{"compound": "diamond cubic silicon(111) slab", "system": "18.9 Å film, hydrogen-capped", "method": "HSEsol", "ionisation energy [eV]": 5.11}
{"compound": "Al3InAs2Sb2", "space_group": "Fmm2", "method": "PET-OMAD-S+D3(BJ) (machine-learned potential)", "mean atomic volume [Å³ per atom]": 26.3}
{"compound": "Ga4Al2N5P", "space_group": "P3m1", "method": "DFT-PBE", "a-axis length [Å]": 3.284, "length of lattice vector c [Å]": 16.27}
{"compound": "rhombohedral RuRh", "space_group": "R-3m, no. 166", "system": "Vac_Ru⁰ center, 32-atom cell", "method": "DFT-PBE", "average outward relaxation of the first-neighbor shell around the defect [Å]": -0.018, "maximum atomic displacement in the host lattice [Å]": 0.027}
{"compound": "hexagonal W4MoN5", "space_group": "P-6m2, no. 187", "system": "Vac_N⁰ center (site 3 of 3), 40-atom cell, from the pure elements", "method": "PET-OMAD-S (machine-learned potential)", "formation energy E_f [eV]": 0.82}
{"compound": "monoclinic Ga2PSb", "space_group": "C2, no. 5", "method": "DFT-r2SCAN", "bulk modulus K [GPa]": 67}
{"compound": "BiPO4", "space_group": "Cmcm", "system": "(001) surface, 10.8 Å film", "method": "DFT-PBEsol", "electron affinity (EA) [eV]": 3.39}
{"compound": "monoclinic InGa3P2Sb2", "space_group": "Cm, no. 8", "method": "DFT-PBEsol", "mean atomic volume [Å³ per atom]": 25.6}